First-principles data

Crystal; Case; Theory; Remark; Result
4H-silicon carbide; Cl–As defect pair (Cl_C–As_Si), on the hexagonal site of C and the hexagonal site of Si, net spin 1 μB at charge +1 and 0 μB at charge 0; DD-r²SCAN; depends on the cell's size; "ΔQ (+1/0) 1.00 amu^½ Å; largest atomic displacement between the +1 and 0 charge states 0.13 angstrom"
alpha-alumina; Li-on-Al substitution (Li_Al), net spin 2 μB at charge +2 and 1 μB at charge +1; HISS; -; "ΔQ (+2/+1) 1.64 amu^½ Å; largest atomic displacement between the +2 and +1 charge states 0.17 angstrom"